formula; symmetry; case; functional; result
Sn₃Si₂GeN₈; Cm, monoclinic; at 2.5 GPa; evGW0@PBEsol; theoretical band-gap energy 2.22 eV
ordered Ta₃Te₁.₅S₀.₅; Amm2, orthorhombic; at 6 GPa; r2SCAN+D3(BJ); "longest center-to-vertex distance in the Ta coordination polyhedron 3.382 Å; relative volume variation -7.551 %"
PtNiCu2Al6; P3m1; -; r²SCAN; density of states within about 0.2 eV of the Fermi energy 0.175 states/eV per atom
W₂MoGe₂Si₄; Fmm2, orthorhombic; strained +1.5% in shear between [001] and [100]; GGA-PBEsol; "average nearest-neighbour interatomic distance 2.603 Å; shortest Si–neighbor distance in the first coordination shell 2.583 Å; longest center-to-vertex distance in the Si coordination polyhedron 2.688 Å"